DFT results

Formula & System & Method & Remark & Result \\
\hline
wet-etch step in which aqueous OH⁻ breaks the Si-O bond of the SiO₂ cluster model Si(OSiH₃)F₂-OSiH₃ & associative pathway, 6 additional explicit waters, etchant concentration 1 mol/L & ωB97M-V/C-PCM//B3LYP-D4 & this method missed its lab check; in ωB97M-V/SMD it lies below a neighboring minimum, so is no barrier from that side & free energy of TS5 (Si-O bond breaking) at 25 °C with respect to the separated reactants 6.7 kJ/mol \\
solution-phase oxidation of the Si-Si linkage of SiF₃-SiF₃ (a molecular cluster representing silicon) by H₂O₂ in water & explicit solvation by 3 extra waters, 1 molar etchant, oxidation in more than one elementary step & ωB97M-V/C-PCM//B3LYP-D4 & this method missed its lab check & ΔG(TS5) vs. separated reactants (H transfer, 25 °C) 24.4 kJ/mol; Gibbs free energy of the fifth intermediate (adduct) relative to the separated reactants at 25 °C 13.3 kJ/mol; relative free energy ΔG of the adduct intermediate Int6 at 25 °C with the separated reactants taken as zero 4.6 kJ/mol; Gibbs energy of the seventh transition state relative to the separated reactants (2 Si-O bonds form, Si-Si breaks, O-O breaks and H transfer, 25 °C) 19.4 kJ/mol; product-complex free energy at 25 °C, referenced to the free reactants -594.8 kJ/mol \\